DFT results

Task: estimate the CCSD(T)//PBE0-D3(BJ) result for the gas-phase reaction GeH3(NMe2) → GeH4 + MeN=CH2 (remark: not checked against measurements).
Answer: reaction enthalpy change, ΔH_rxn (298 K) 86.2 kJ mol⁻¹

Q: What does CCSD(T)//ωB97X-D3(BJ) give for the addition channel of the gas-phase MoO₂Br₂ + HI reaction leading to MoO(OH)Br₂I (remark: not checked against measurements)?
A: The enthalpy change from reactants to products at 298 K is 13.8 kJ mol⁻¹.

Task: estimate the r2SCAN-D4//ωB97X-D3(BJ) result for the gas-phase silylation SiH(N(CH3)2)3 + SiH4 → CH3N(CH3)SiH(SiH3)N(CH3)CH3 + HN(CH3)2 (remark: not checked against measurements).
Answer: enthalpy change from reactants to products at 298 K 78.1 kJ mol⁻¹

Task: estimate the ωB97M-V//PBE0-D3(BJ) result for the gas-phase reaction Se(OiPr)2 + NH3 → Se(NH2)(OiPr) + iPrOH (remark: not checked against measurements).
Answer: reaction enthalpy change, ΔH_rxn (298 K) -1.0 kJ mol⁻¹, reaction free energy at 298 K and 1 bar -13 kJ mol⁻¹, reaction free energy at 500 K and 1 bar -23 kJ mol⁻¹ and reaction free energy at 700 K and 1 bar -33 kJ mol⁻¹

Q: What does ωB97M(2)//PBE0-D3(BJ) give for the gas-phase reaction HfF4 → HfF3 + F (remark: not checked against measurements)?
A: The molar enthalpy of reaction at 298 K is 660.6 kJ mol⁻¹.

Task: estimate the ωB97M-V//PBE0-D3(BJ) result for the gas-phase reaction Co(MeCp)(C2H4)2 + NH3 → Co(NH2)(C2H4)2 + MeCpH (remark: not checked against measurements; unsure, as CCSD(T) disagrees).
Answer: reaction enthalpy change, ΔH_rxn (298 K) 118.7 kJ mol⁻¹, reaction free energy at 298 K and 1 bar 95 kJ mol⁻¹, reaction free energy at 500 K and 1 bar 78 kJ mol⁻¹ and reaction free energy at 700 K and 1 bar 62 kJ mol⁻¹

Task: estimate the r2SCAN-D4//PBE0-D3(BJ) result for the gas-phase reaction CH3CH(CH3)NCCHNC(CH3)CH3 → CH3C(CH3)NCHCNH + CH3CHCH2 (remark: not checked against measurements).
Answer: molar enthalpy of reaction at 298 K 89.7 kJ mol⁻¹

Task: estimate the r2SCAN-D4//ωB97X-D3(BJ) result for the gas-phase reaction HfCpCl3 + Si(OCH3)(OSiH3)3 → Hf(OSi(OSiH3)3)CpCl2 + CH3Cl (second reactant: a molecular model of a methoxy group; surface modeled: silica) (remark: not checked against measurements).
Answer: enthalpy change from reactants to products at 298 K -28.8 kJ mol⁻¹

Q: What does r2SCAN-D4//PBE0-D3(BJ) give for the gas-phase reaction WCl6 + HF → WFCl5 + HCl?
A: The reaction enthalpy change, ΔH_rxn (298 K) is -31.4 kJ mol⁻¹.

Task: estimate the PW6B95-D3(BJ)//ωB97X-D3(BJ) result for the homogeneous gas-phase silylation step MoO₂F₂ + Si₂H₆ → MoO₂(SiH₃)F + SiH₃F (remark: not checked against measurements; a species has a lower, rearranged form).
Answer: enthalpy change from reactants to products at 298 K -16.4 kJ mol⁻¹

Q: What does optB88-vdW//PBE0-D3(BJ) give for the gas-phase reaction CH3CH2CCH → CH3CHCCH + H (remark: not checked against measurements)?
A: The molar enthalpy of reaction at 298 K is 348.5 kJ mol⁻¹.

Task: estimate the PW6B95-D3(BJ)//ωB97X-D3(BJ) result for the homogeneous gas-phase silylation step WOCl₄ + Si₂H₆ → WO(SiH₃)Cl₃ + SiH₃Cl (remark: not checked against measurements).
Answer: enthalpy change from reactants to products at 298 K -20.4 kJ mol⁻¹